When Au2CS3 [P21/m] is calculated with HSE06+D3(BJ), the theoretical minimum direct band gap is 1.085 eV.
We ran LDA on InRh3 [P63/mmc] and found that its cell volume per atom is 15 Å³ per atom.
We ran r²SCAN on PdAl [P213] and found that its theoretical energy band gap is 0.0 eV.
We ran PBEsol+DMFT on Al4Mn [Im-3m] and found that its long-time d-shell moment in the paramagnet (maximum over sites) is 0.614 μB, its highest instantaneous on-site magnetic moment of the d electrons is 1.968 μB and its quasiparticle mass enhancement is 1.485.
We ran PBEsol on AgBaGeIn2 [Imm2] (keeping the BaMgIn2Ge lattice) and found that its room-temperature resistivity is 43 micro-ohm cm.
When Fe2Co [P-3m1] (-3% biaxial strain in the (0001) plane) is calculated with EAM (force field), the lowest optical-branch frequency at the BZ center (negative for an imaginary mode) is 161.6 1/cm.
When FeB-type TiSi [Pnma] (-0.5% biaxial strain in the (001) plane) is calculated with PBEsol, the density of states within about 0.2 eV of the Fermi energy is 0.299 states/eV per atom, the E_strained − E_unstrained is 0.802 meV/atom and the average in-plane stress (σxx + σyy)/2 (tensile > 0) is -1.730 GPa.
When BiMgO3 [R-3] (under biaxial strain of -1% in the (10-10) plane) is calculated with MACE-MPA-0 (machine-learned potential) (remark: without LO-TO splitting), the ω_max(Γ) is 576 1/cm.
We ran r²SCAN on Al3AsBP3 [Pmm2] and found that its cell volume per atom is 19 Å³ per atom.
We ran r²SCANh on HfO4Pb2 [P42/mbc] (keeping the Sn2HfO4 lattice) and found that its theoretical energy band gap is 3.1 eV.
When AuC2Rb [P4/mmm] (keeping the KAuC2 lattice) is calculated with r²SCAN, the theoretical minimum direct band gap is 2.140 eV.
When YTl2BiSeS3 [Pm] is calculated with HSE06, the theoretical energy band gap is 1.3 eV.